Relaxed structures from a DFT study of an N vacancy near the interface of Si3N4 on the polar faces of GaN

They can include metastable forms and reference structures, such as a clean host or a free molecule. Learned potentials proposed many of the starting structures, and made any amorphous part.

A periodic cell (Ga75H21N145Si50, charge -2, net moment 1 μB), relaxed in r2SCAN:
291
Lattice="11.4786 0 0 -0.4415 11.4701 0 -0.2932 -0.2245 23.9293" pbc="T T T"
H 7.459 10.216 0.025
N 10.265 1.288 0.427
N 0.036 6.734 0.491
N 9.124 4.402 0.66
N 1.786 0.342 0.832
N 7.056 1.934 0.787
N 6.119 4.959 0.769
N 2.214 8.783 0.839
N 10.57 9.647 0.794
N 4.356 11.048 0.785
N 3.934 2.649 0.875
N 8.313 7.345 0.925
N 5.266 8.002 0.906
N 2.985 5.581 0.95
N 7.497 10.377 1.019
Ga 8.804 2.492 1.233
Ga 11.038 4.796 1.175
Ga 10.144 7.845 1.34
Ga 9.319 11.024 1.331
Ga 6.592 0.236 1.416
Ga 0.709 1.799 1.359
Ga 5.747 3.13 1.407
Ga 4.693 6.166 1.43
Ga 1.789 6.948 1.351
Ga 0.889 10.13 1.397
Ga 3.446 0.849 1.479
Ga 7.842 5.553 1.459
Ga 3.947 9.294 1.49
Ga 2.478 3.83 1.565
Ga 7.007 8.591 1.558
N 11.035 4.77 3.19
N 8.841 2.472 3.258
N 1.727 7.054 3.347
N 10.133 7.819 3.303
N 9.262 10.914 3.309
N 6.576 0.164 3.384
N 3.522 0.908 3.431
N 0.406 1.682 3.376
N 5.705 3.223 3.375
N 7.903 5.525 3.377
N 4.838 6.279 3.393
N 3.943 9.331 3.413
N 0.853 10.083 3.372
N 2.633 3.956 3.517
N 7.026 8.586 3.463
Ga 7.065 1.964 3.949
Ga 9.277 4.244 3.916
Ga 1.724 0.409 4.002
Ga 10.141 1.211 3.986
Ga 0.838 3.463 3.986
Ga 6.135 4.995 4.02
Ga 3.05 5.768 3.988
Ga -0.025 6.536 3.951
Ga 8.381 7.309 4.006
Ga 2.153 8.819 4.019
Ga 10.567 9.615 3.975
Ga 7.497 10.401 3.996
Ga 3.961 2.69 4.058
Ga 5.256 8.046 4.053
Ga 4.393 11.119 4.056
N 7.042 1.961 5.93
N 9.252 4.254 5.897
N -0.042 6.546 5.924
N 10.559 9.621 5.94
N 1.725 0.428 5.98
N 10.121 1.199 5.963
N 3.944 2.708 6.011
N 0.83 3.486 5.961
N 6.143 5.007 5.967
N 3.05 5.785 5.964
N 8.368 7.322 5.952
N 5.254 8.069 5.993
N 2.159 8.847 5.974
N 7.484 10.389 5.956
N 4.38 11.129 6.006
Ga 7.92 5.526 6.545
Ga 6.594 0.186 6.598
Ga 3.481 0.934 6.632
Ga 0.409 1.707 6.619
Ga 8.798 2.477 6.57
Ga 5.712 3.218 6.599
Ga 2.603 3.997 6.588
Ga 11.005 4.765 6.58
Ga 4.81 6.275 6.6
Ga 1.729 7.057 6.581
Ga 10.134 7.845 6.579
Ga 7.031 8.602 6.569
Ga 3.922 9.343 6.611
Ga 0.838 10.125 6.622
Ga 9.245 10.889 6.605
N 8.78 2.486 8.536
N 11.01 4.777 8.542
N 7.902 5.549 8.493
N 1.731 7.073 8.534
N 10.129 7.885 8.539
N 7.015 8.613 8.52
N 6.57 0.181 8.567
N 3.469 0.95 8.593
N 0.411 1.712 8.604
N 5.691 3.224 8.556
N 2.597 4.003 8.562
N 4.808 6.274 8.553
N 3.911 9.341 8.557
N 0.839 10.135 8.6
N 9.235 10.895 8.573
Ga 9.225 4.288 9.124
Ga -0.038 6.587 9.135
Ga 8.355 7.34 9.109
Ga 5.254 8.068 9.138
Ga 10.106 1.215 9.192
Ga 7.017 1.965 9.191
Ga 3.918 2.739 9.216
Ga 0.851 3.501 9.236
Ga 6.151 5.006 9.154
Ga 3.029 5.786 9.192
Ga 2.15 8.842 9.221
Ga 7.465 10.383 9.185
Ga 4.341 11.126 9.177
Ga 1.726 0.43 9.289
Ga 10.565 9.661 9.275
N 8.355 7.372 11.031
N 10.075 1.238 11.14
N 9.208 4.336 11.055
N 6.154 4.984 11.111
N 3.014 5.797 11.146
N -0.05 6.629 11.06
N 5.256 8.042 11.079
N 4.289 11.087 11.12
N 7.006 1.954 11.167
N 3.91 2.755 11.182
N 0.837 3.523 11.243
N 2.156 8.826 11.185
N 7.442 10.388 11.16
N 1.737 0.428 11.289
N 10.57 9.736 11.316
Ga 6.491 0.147 11.719
Ga 8.786 2.56 11.701
Ga 10.97 4.863 11.652
Ga 7.882 5.622 11.711
Ga 4.807 6.247 11.701
Ga 10.1 7.896 11.725
Ga 7.008 8.582 11.699
Ga 3.94 9.276 11.749
Ga 5.684 3.221 11.779
Ga 1.683 7.046 11.817
Ga 3.513 0.964 11.858
Ga 0.36 1.71 11.857
Ga 2.609 4.049 11.922
Ga 9.143 10.991 11.866
Ga 0.935 10.1 12.012
H 0.205 1.545 13.398
N 6.089 -0.025 13.547
H 3.875 1.164 13.47
N 8.94 2.958 13.555
N 10.788 5.207 13.589
N 8.077 5.783 13.633
N 5.003 6.105 13.604
N 9.989 7.826 13.628
N 6.974 8.281 13.592
N 1.394 7.134 13.744
N 4.052 8.68 13.748
N 2.935 4.279 13.802
N 5.565 3.152 13.866
N 9.002 0.011 13.957
H -0.022 4.543 14.011
N 1.566 9.822 13.971
H 6.534 3.387 14.11
Si 9.144 4.579 14.082
Si 8.392 7.426 14.148
H 4.261 9.62 14.123
Si 5.487 7.612 14.195
Si -0.227 6.845 14.265
Si 4.542 4.653 14.356
Si 5.527 1.317 14.539
H 0.427 2.665 14.454
Si 2.376 8.342 14.486
H 9.302 10.981 14.498
Si 6.937 11.193 14.629
Si 8.803 1.724 14.718
N 0.532 3.402 15.158
N 7.211 1.39 15.265
Si 2.156 3.912 15.269
Si 0.879 10.603 15.256
N 1.498 0.811 15.506
N 10.653 10.648 15.68
N 9.189 4.338 15.75
N 4.62 0.452 15.908
N 10.07 1.844 15.916
N 3.34 2.739 15.851
N 5.68 7.657 15.908
N 8.454 7.874 15.854
N 6.568 10.187 15.935
N -0.406 6.801 16.014
N 4.682 4.836 16.089
Si 10.595 3.465 16.18
N 2.788 8.05 16.175
Si -0.128 0.81 16.282
Si 2.991 1.179 16.292
H 9.033 5.131 16.359
N 1.93 5.266 16.394
Si 7.022 8.602 16.443
Si 9.787 7.598 16.899
Si 4.359 7.934 16.902
N 1.273 10.038 16.898
Si 5.247 10.876 16.924
Si 4.505 3.346 16.983
H 6.382 2.062 17.061
Si 3.422 5.401 17.206
Si 0.479 5.764 17.156
Si -0.379 10.209 17.305
N 4.232 9.582 17.534
N 11.056 4.219 17.616
Si 2.495 9.18 17.61
N 5.66 2.368 17.719
H 6.797 6.058 17.823
N 2.549 1.361 17.937
N 10.278 8.931 17.94
N -0.162 0.327 18.004
N 9.378 6.447 18.087
N 4.049 6.704 18.098
N 6.813 0.139 18.18
N 3.457 4.005 18.196
N 7.069 8.786 18.152
H 1.987 0.629 18.345
N 0.585 6.771 18.58
H 8.718 2.147 18.664
Si 7.904 6.005 18.791
Si 7.344 10.384 18.882
Si 2.645 2.735 18.955
N 9.63 2.22 19.107
Si 10.033 3.904 19.057
Si 5.857 1.295 19.163
N 8.323 4.438 19.331
N 2.082 8.882 19.337
Si 10.353 0.707 19.432
Si 10.548 6.533 19.376
N 8.953 10.698 19.497
Si 10.075 9.317 19.644
Si 6.479 8.146 19.719
Si 4.252 6.29 19.827
Si 1.583 7.296 19.939
N 4.93 -0.061 19.953
N 1.304 3.046 20.017
N 3.824 2.29 20.095
N 10.91 4.995 20.062
N 5.388 4.909 20.162
N 7.467 6.873 20.236
N 2.547 5.89 20.262
N 9.861 7.793 20.312
N 4.87 7.94 20.267
N 6.614 9.774 20.312
N 6.377 2.487 20.374
Si 7.078 4.057 20.436
N 2.097 0.363 20.565
Si 1.104 4.677 20.624
N -0.062 9.921 20.584
Si 1.683 10.099 20.598
Si 3.741 0.75 20.819
Si 4.866 3.376 20.773
Si 4.746 9.751 20.804
N 10.965 0.952 21.142
Si 1.088 1.65 21.147
H -0.421 10.74 21.097
N 0.676 7.407 21.526
Si 8.661 7.381 21.473
H 0.146 8.277 21.493
N 3.105 9.891 21.678
Si 7.222 10.115 21.921
N 8.344 0.285 22.178
N 7.3 4.347 22.16
N 0.748 4.885 22.296
N 9.507 6.043 22.346
N 8.159 8.757 22.31
N 9.997 3.051 22.421
N 4.465 3.643 22.42
N 5.496 10.162 22.39
N 4.031 0.952 22.491
Si 9.783 1.288 22.508
H 7.556 0.822 22.563
H 5.41 6.122 22.586
Si -0.191 6.287 22.638
N 1.577 2.377 22.658
Si 8.906 4.402 22.827
Si 5.738 4.729 22.958
Si 4.027 10.834 22.971
Si 3.385 2.418 23.108
Si 0.216 3.504 23.156
H 1.961 8.577 23.746
H 10.232 9.415 23.702
H 7.963 7.258 23.844
H 5.012 7.83 23.816

A periodic cell (Ga75H21N145Si50, charge -1), relaxed in r2SCAN:
291
Lattice="11.4786 0 0 -0.4415 11.4701 0 -0.2932 -0.2245 23.9293" pbc="T T T"
H 7.222 10.321 0.027
N 10.045 1.167 0.386
N 0.061 6.726 0.518
N 9.293 4.406 0.698
N 1.706 0.411 0.799
N 6.971 2.009 0.813
N 6.174 5.008 0.777
N 3.134 5.876 0.822
N 2.196 8.905 0.831
N 10.538 9.65 0.79
N 4.307 11.13 0.792
N 3.77 2.79 0.852
N 8.324 7.366 0.937
N 5.293 8.123 0.905
Ga 0.378 1.703 1.049
N 7.399 10.416 1.016
Ga 8.744 2.525 1.223
Ga 1.818 7.081 1.332
Ga 10.156 7.843 1.343
Ga 9.215 10.967 1.308
Ga 6.531 0.308 1.446
Ga 3.356 0.951 1.441
Ga 5.661 3.212 1.411
Ga -0.188 4.843 1.402
Ga 4.812 6.306 1.422
Ga 0.841 10.193 1.383
Ga 2.483 4.257 1.468
Ga 7.929 5.551 1.457
Ga 3.938 9.375 1.499
Ga 7.022 8.628 1.566
N 0.372 1.794 3.202
N 8.802 2.524 3.255
N 10.989 4.846 3.345
N 1.713 7.122 3.339
N 10.124 7.865 3.312
N 9.23 10.957 3.29
N 6.542 0.22 3.404
N 3.482 0.98 3.393
N 5.666 3.288 3.374
N 2.602 4.05 3.426
N 7.896 5.567 3.382
N 4.84 6.348 3.395
N 3.925 9.391 3.419
N 0.823 10.15 3.357
N 7.024 8.635 3.473
Ga 1.67 0.502 3.921
Ga 10.13 1.274 3.926
Ga 7.028 2.021 3.943
Ga 3.912 2.767 4.013
Ga 0.825 3.525 3.965
Ga 9.24 4.283 3.954
Ga 6.124 5.054 4.015
Ga 3.045 5.848 3.986
Ga -0.03 6.614 4
Ga 8.373 7.35 4.012
Ga 2.132 8.891 4.013
Ga 10.54 9.666 3.963
Ga 7.47 10.455 4.002
Ga 4.348 11.189 4.047
Ga 5.249 8.113 4.06
N 1.692 0.482 5.925
N 10.113 1.243 5.92
N 7.02 2.005 5.925
N 0.826 3.522 5.94
N 9.229 4.29 5.924
N 10.539 9.664 5.93
N 3.916 2.762 5.974
N 6.129 5.052 5.964
N 3.037 5.832 5.955
N -0.05 6.601 5.958
N 8.357 7.36 5.959
N 5.241 8.117 5.997
N 2.141 8.897 5.967
N 7.465 10.434 5.959
N 4.351 11.181 5.996
Ga 6.569 0.229 6.588
Ga 3.448 0.986 6.601
Ga 0.391 1.749 6.604
Ga 8.782 2.506 6.562
Ga 5.686 3.26 6.582
Ga 2.588 4.042 6.583
Ga 10.995 4.801 6.57
Ga 7.902 5.565 6.555
Ga 4.8 6.319 6.598
Ga 1.723 7.108 6.59
Ga 10.118 7.893 6.593
Ga 7.02 8.643 6.572
Ga 3.905 9.392 6.606
Ga 0.819 10.178 6.597
Ga 9.231 10.936 6.589
N 8.771 2.505 8.527
N 5.678 3.249 8.54
N 11.004 4.802 8.533
N 7.892 5.576 8.499
N 4.8 6.301 8.549
N 1.727 7.103 8.537
N 10.12 7.916 8.549
N 7.008 8.638 8.521
N 6.556 0.206 8.557
N 3.452 0.979 8.567
N 0.398 1.739 8.587
N 2.587 4.033 8.551
N 3.901 9.369 8.55
N 0.826 10.164 8.581
N 9.225 10.922 8.56
Ga 9.218 4.308 9.118
Ga -0.045 6.61 9.133
Ga 8.345 7.364 9.118
Ga 5.244 8.095 9.138
Ga 10.097 1.238 9.185
Ga 7.005 1.99 9.179
Ga 3.906 2.762 9.206
Ga 0.843 3.525 9.229
Ga 6.14 5.028 9.152
Ga 3.023 5.812 9.194
Ga 2.141 8.874 9.217
Ga 7.454 10.409 9.18
Ga 4.326 11.155 9.168
Ga 1.715 0.455 9.274
Ga 10.556 9.692 9.273
N 9.206 4.342 11.047
N 8.353 7.381 11.037
N 10.071 1.246 11.13
N 6.15 4.99 11.107
N 3.012 5.807 11.145
N -0.053 6.638 11.057
N 5.252 8.052 11.078
N 4.284 11.1 11.108
N 7.001 1.965 11.153
N 3.903 2.763 11.167
N 0.835 3.531 11.233
N 2.152 8.839 11.179
N 7.437 10.397 11.154
N 1.726 0.433 11.262
N 10.562 9.746 11.316
Ga 6.483 0.159 11.714
Ga 8.781 2.566 11.694
Ga 10.968 4.87 11.65
Ga 7.881 5.625 11.713
Ga 4.804 6.254 11.706
Ga 10.099 7.901 11.734
Ga 7.005 8.589 11.706
Ga 0.359 1.716 11.847
Ga 5.675 3.222 11.773
Ga 1.68 7.055 11.816
Ga 3.938 9.288 11.75
Ga 3.498 0.971 11.857
Ga 2.609 4.056 11.922
Ga 9.134 11.003 11.863
Ga 0.936 10.109 12.011
H 3.774 1.12 13.441
H 0.216 1.52 13.384
N 6.104 -0.017 13.547
N 8.95 2.94 13.55
N 10.798 5.19 13.586
N 8.088 5.766 13.633
N 5.012 6.092 13.604
N 10 7.811 13.633
N 6.986 8.27 13.596
N 1.403 7.119 13.741
N 4.061 8.672 13.746
N 2.949 4.263 13.801
N 9.025 -0.018 13.935
N 5.579 3.126 13.866
H -0.012 4.523 14.005
N 1.57 9.806 13.965
H 6.55 3.374 14.092
Si 9.155 4.561 14.083
H 4.265 9.608 14.13
Si 8.404 7.409 14.155
Si 5.496 7.599 14.2
Si -0.215 6.825 14.272
Si 4.554 4.638 14.361
H 0.441 2.641 14.459
Si 2.386 8.325 14.487
H 9.324 10.954 14.482
Si 5.591 1.313 14.577
Si 6.958 11.16 14.623
Si 8.834 1.702 14.711
N 0.546 3.383 15.155
N 7.253 1.36 15.278
Si 2.171 3.888 15.27
Si 0.893 10.578 15.263
N 1.515 0.785 15.515
N 9.204 4.31 15.749
N 10.668 10.62 15.685
N 3.364 2.717 15.847
N 4.652 0.437 15.908
N 10.095 1.816 15.911
N 5.69 7.632 15.912
N 8.468 7.838 15.864
N 6.587 10.157 15.931
N -0.39 6.765 16.02
N 4.701 4.814 16.093
Si 10.611 3.439 16.184
N 2.803 8.02 16.173
Si -0.109 0.78 16.294
Si 3.014 1.158 16.29
H 9.039 5.094 16.367
N 1.945 5.235 16.397
Si 7.037 8.569 16.45
Si 9.804 7.558 16.911
Si 4.371 7.904 16.912
N 1.287 10.002 16.904
Si 5.267 10.844 16.93
Si 4.528 3.321 16.99
H 6.417 2.045 17.08
Si 3.436 5.374 17.21
Si 0.495 5.724 17.166
Si -0.366 10.172 17.308
N 4.243 9.555 17.539
N 11.068 4.183 17.626
Si 2.504 9.138 17.621
N 5.686 2.342 17.73
H 6.821 6.016 17.84
N 2.585 1.337 17.936
N 10.304 8.888 17.948
N -0.148 0.289 18.011
N 9.403 6.406 18.102
N 4.049 6.676 18.114
N 6.844 0.1 18.185
N 3.48 3.98 18.199
N 7.078 8.744 18.159
H 2.051 0.591 18.356
N 0.608 6.714 18.597
H 8.736 2.109 18.663
Si 7.929 5.963 18.808
Si 7.363 10.336 18.894
Si 2.658 2.715 18.954
N 9.642 2.173 19.119
Si 10.062 3.854 19.077
Si 5.9 1.257 19.17
Si 10.362 0.657 19.435
N 8.355 4.399 19.353
Si 10.574 6.48 19.395
N 2.102 8.813 19.352
N 8.976 10.641 19.502
Si 6.488 8.096 19.727
Si 10.108 9.267 19.655
Si 4.266 6.241 19.848
N 4.966 -0.083 19.968
N 1.278 2.99 19.977
Si 1.606 7.216 19.961
N 3.818 2.286 20.121
N 10.928 4.946 20.1
N 5.426 4.879 20.166
N 2.564 5.812 20.311
N 7.493 6.839 20.251
N 9.894 7.743 20.326
N 4.882 7.894 20.284
N 6.619 9.723 20.32
N 6.402 2.454 20.388
N 2.138 0.296 20.519
Si 7.115 4.022 20.462
N -0.031 9.857 20.612
Si 1.713 10.039 20.598
Si 1.09 4.581 20.707
Si 3.768 0.731 20.816
Si 4.896 3.352 20.775
Si 4.763 9.711 20.82
N 10.98 0.901 21.148
Si 1.125 1.572 21.082
H -0.393 10.672 21.128
Si 8.689 7.347 21.485
H 0.156 8.156 21.53
N 0.701 7.294 21.556
N 3.126 9.862 21.695
Si 7.235 10.066 21.918
N 8.303 0.262 22.062
N 7.34 4.319 22.192
H 7.485 0.827 22.314
N 8.192 8.729 22.321
N 9.981 2.992 22.431
N 4.522 3.641 22.427
N 0.679 4.711 22.421
N 9.531 6.012 22.373
N 5.511 10.12 22.415
N 4.088 0.948 22.487
Si 9.716 1.241 22.468
N 1.717 2.312 22.522
H 5.461 6.132 22.573
Si -0.179 6.195 22.683
Si 8.959 4.377 22.847
Si 5.781 4.741 22.958
Si 4.047 10.834 22.974
Si 3.412 2.426 23.057
Si 0.276 3.167 23.183
H 1.961 8.689 23.739
H 10.187 9.404 23.698
H 5.036 7.95 23.814
H 7.975 7.293 23.855

A periodic cell (Ga75H21N145Si50, charge +4, net moment 1 μB), relaxed in r2SCAN:
291
Lattice="11.4786 0 0 -0.4415 11.4701 0 -0.2932 -0.2245 23.9293" pbc="T T T"
H 7.232 10.29 0.015
N 10.171 1.236 0.436
N 0.037 6.626 0.535
N 9.208 4.393 0.68
N 1.716 0.402 0.799
N 6.994 1.961 0.778
N 3.822 2.711 0.846
N 6.141 4.973 0.761
N 2.187 8.854 0.804
N 10.544 9.619 0.769
N 4.306 11.094 0.783
N 8.299 7.347 0.913
N 5.268 8.08 0.871
N 3.049 5.776 0.999
N 7.412 10.4 1.002
Ga 8.734 2.496 1.256
Ga 11.031 4.809 1.335
Ga 10.117 7.828 1.347
Ga 9.22 10.936 1.315
Ga 6.534 0.271 1.449
Ga 0.368 1.495 1.385
Ga 5.716 3.165 1.42
Ga 4.856 6.283 1.424
Ga 1.715 7.093 1.384
Ga 0.845 10.152 1.376
Ga 3.387 0.875 1.469
Ga 2.616 4.014 1.522
Ga 7.878 5.554 1.461
Ga 3.931 9.344 1.49
Ga 7.009 8.614 1.556
N 0.371 1.727 3.307
N 8.803 2.489 3.258
N 11.004 4.793 3.265
N 1.712 7.074 3.332
N 10.117 7.827 3.299
N 0.827 10.109 3.343
N 9.232 10.921 3.286
N 6.541 0.189 3.397
N 3.48 0.936 3.404
N 5.659 3.249 3.367
N 2.573 3.996 3.406
N 7.886 5.537 3.372
N 4.808 6.301 3.362
N 3.918 9.355 3.404
N 7.008 8.599 3.455
Ga 1.702 0.426 4.005
Ga 10.087 1.219 3.988
Ga 7.023 1.982 3.968
Ga 3.925 2.705 4.046
Ga 0.797 3.49 4.007
Ga 9.227 4.252 3.956
Ga 6.119 5.013 4.022
Ga 3.032 5.807 4.018
Ga -0.05 6.573 3.992
Ga 8.36 7.324 4.016
Ga 2.137 8.862 4.026
Ga 10.541 9.629 3.974
Ga 7.462 10.416 4.007
Ga 5.238 8.084 4.059
Ga 4.36 11.146 4.063
N 10.111 1.212 5.941
N 7.019 1.98 5.931
N 0.824 3.493 5.944
N 9.235 4.266 5.906
N -0.05 6.563 5.933
N 8.356 7.334 5.948
N 10.545 9.633 5.926
N 1.702 0.444 5.962
N 3.91 2.731 5.982
N 6.123 5.027 5.953
N 3.033 5.79 5.951
N 5.234 8.081 5.984
N 2.142 8.86 5.965
N 7.466 10.404 5.954
N 4.354 11.149 6.003
Ga 6.574 0.198 6.599
Ga 3.46 0.95 6.633
Ga 0.391 1.715 6.627
Ga 8.782 2.486 6.573
Ga 5.687 3.238 6.591
Ga 2.586 4.008 6.611
Ga 10.992 4.777 6.584
Ga 7.901 5.543 6.552
Ga 4.799 6.291 6.608
Ga 1.717 7.074 6.596
Ga 10.117 7.862 6.588
Ga 7.017 8.612 6.571
Ga 3.907 9.359 6.616
Ga 0.819 10.136 6.623
Ga 9.231 10.897 6.6
N 8.78 2.491 8.524
N 5.677 3.235 8.543
N 11.01 4.781 8.533
N 7.893 5.556 8.488
N 1.73 7.077 8.536
N 10.126 7.891 8.537
N 7.008 8.614 8.513
N 6.565 0.186 8.566
N 3.465 0.955 8.6
N 0.407 1.717 8.598
N 2.59 4.007 8.568
N 4.797 6.28 8.551
N 3.906 9.349 8.559
N 0.835 10.141 8.594
N 9.236 10.899 8.559
Ga 9.22 4.296 9.114
Ga -0.043 6.591 9.136
Ga 8.35 7.344 9.11
Ga 5.25 8.073 9.139
Ga 10.101 1.216 9.184
Ga 7.014 1.982 9.162
Ga 3.916 2.746 9.21
Ga 0.839 3.505 9.238
Ga 6.146 5.016 9.15
Ga 3.024 5.792 9.199
Ga 2.146 8.847 9.222
Ga 7.469 10.38 9.164
Ga 4.343 11.125 9.173
Ga 1.717 0.431 9.285
Ga 10.562 9.663 9.269
N 9.212 4.341 11.039
N 8.358 7.375 11.028
N 10.083 1.233 11.129
N 7.013 1.975 11.135
N 6.156 4.988 11.108
N -0.048 6.627 11.057
N 5.257 8.038 11.08
N 7.459 10.38 11.14
N 3.92 2.75 11.199
N 0.838 3.519 11.245
N 3.018 5.787 11.162
N 2.159 8.821 11.183
N 4.318 11.079 11.153
N 1.744 0.422 11.301
N 10.578 9.729 11.307
Ga 6.545 0.171 11.638
Ga 8.799 2.567 11.669
Ga 10.966 4.865 11.652
Ga 7.891 5.625 11.704
Ga 4.814 6.247 11.698
Ga 10.102 7.889 11.728
Ga 7.013 8.578 11.694
Ga 3.524 0.954 11.791
Ga 5.704 3.233 11.77
Ga 1.678 7.042 11.813
Ga 3.938 9.253 11.754
Ga 9.16 10.98 11.835
Ga 0.357 1.708 11.862
Ga 2.607 4.038 11.887
Ga 0.936 10.083 12.014
H 0.197 1.539 13.401
N 6.226 0.082 13.513
H 4.018 1.194 13.508
N 8.938 2.946 13.528
N 10.776 5.191 13.587
N 8.064 5.779 13.63
N 4.99 6.108 13.611
N 9.998 7.814 13.629
N 6.979 8.299 13.598
N 1.413 7.079 13.75
N 2.979 4.247 13.847
N 4.055 8.678 13.755
N 9.051 -0.042 13.937
N 5.588 3.154 13.887
H -0.04 4.522 14.004
N 1.554 9.78 13.964
H 6.568 3.363 14.114
Si 9.131 4.57 14.079
Si 8.4 7.422 14.153
Si 5.493 7.622 14.206
H 4.22 9.599 14.182
Si -0.23 6.822 14.272
Si 4.624 4.656 14.397
Si 5.428 1.313 14.492
H 0.436 2.669 14.464
Si 2.376 8.31 14.496
H 9.37 10.944 14.477
Si 8.875 1.683 14.645
Si 7.003 11.095 14.633
N 7.224 1.321 15.174
N 0.523 3.403 15.174
Si 2.119 3.938 15.333
Si 0.88 10.577 15.251
N 1.506 0.795 15.482
N 9.166 4.319 15.749
N 10.658 10.634 15.679
N 4.621 0.444 15.876
N 10.068 1.826 15.898
N 3.32 2.762 15.851
N 5.684 7.635 15.916
N 8.463 7.855 15.861
N 6.559 10.149 15.932
N -0.396 6.784 16.021
N 4.721 4.831 16.116
Si 10.572 3.46 16.193
N 2.797 8.029 16.183
Si -0.123 0.795 16.274
Si 2.988 1.162 16.268
H 8.994 5.113 16.353
N 1.945 5.276 16.422
Si 7.032 8.56 16.463
Si 9.799 7.583 16.907
Si 4.368 7.927 16.914
N 1.282 10.031 16.895
Si 5.251 10.86 16.924
Si 4.541 3.349 16.998
H 6.41 2.053 17.077
Si 3.444 5.405 17.229
Si 0.476 5.761 17.172
Si -0.371 10.194 17.304
N 4.232 9.579 17.529
N 11.06 4.208 17.627
Si 2.496 9.167 17.613
N 5.669 2.337 17.715
H 6.81 6.038 17.846
N 2.57 1.361 17.917
N 10.296 8.914 17.948
N -0.147 0.322 17.998
N 9.398 6.433 18.102
N 4.063 6.701 18.122
N 6.84 0.122 18.161
N 3.477 3.987 18.193
N 7.077 8.763 18.165
H 1.948 0.648 18.277
N 0.6 6.75 18.603
H 8.707 2.153 18.744
Si 7.925 5.992 18.805
Si 7.364 10.361 18.883
Si 2.658 2.719 18.956
N 9.644 2.209 19.133
Si 10.059 3.888 19.072
Si 5.896 1.263 19.168
N 2.1 8.859 19.344
Si 10.356 0.684 19.416
N 8.358 4.428 19.354
Si 10.562 6.517 19.391
N 8.971 10.677 19.503
Si 6.498 8.128 19.735
Si 10.101 9.298 19.65
Si 4.279 6.287 19.849
Si 1.604 7.278 19.948
N 4.966 -0.073 19.958
N 1.311 3.029 20.014
N 3.822 2.288 20.113
N 10.941 4.979 20.102
N 5.42 4.9 20.18
N 2.563 5.863 20.287
N 7.491 6.86 20.259
N 9.894 7.775 20.334
N 4.89 7.928 20.292
N 6.633 9.763 20.323
N 6.395 2.473 20.37
Si 7.11 4.037 20.439
N 2.124 0.339 20.532
Si 1.14 4.664 20.629
N -0.037 9.896 20.6
Si 1.704 10.076 20.591
Si 3.764 0.733 20.804
Si 4.889 3.365 20.761
Si 4.772 9.734 20.813
N 10.975 0.938 21.146
Si 1.107 1.605 21.096
H -0.403 10.695 21.132
Si 8.682 7.383 21.477
H 0.166 8.251 21.523
N 0.706 7.384 21.571
N 3.126 9.889 21.683
Si 7.252 10.101 21.922
N 8.355 0.293 22.165
N 7.357 4.3 22.18
N 8.195 8.753 22.334
N 4.489 3.647 22.424
N 0.798 4.857 22.362
N 9.543 6.032 22.371
N 5.522 10.152 22.413
H 7.557 0.833 22.525
N 4.059 0.947 22.484
Si 9.8 1.25 22.484
N 10.123 3.042 22.527
N 1.622 2.317 22.62
H 5.48 6.121 22.577
Si -0.173 6.263 22.637
Si 8.958 4.411 22.837
Si 5.787 4.72 22.934
Si 4.043 10.831 22.961
Si 3.412 2.406 23.051
Si 0.329 3.395 23.081
H 1.946 8.633 23.71
H 10.17 9.378 23.676
H 7.949 7.285 23.833
H 5.027 7.922 23.781
